First-principles data

When an oxygen vacancy in a stack of (010)-oriented monoclinic ZrO<sub>2</sub> between two TiN(001) electrodes (distance to the outermost electrode plane 9.8 Å, interface 1, in ZrO<sub>2</sub> (monoclinic), coordination 3 Zr, sheet density 9.2×10¹³ cm⁻²) is calculated with HSE06 (remark: one site in one model), the defect charge state in electronic equilibrium with the electrode is 0.00 e, the Bader electrons gained by the electrode from the defect is 0.00 and the shortest cross-vacancy Zr-Zr distance is 3.34 Å.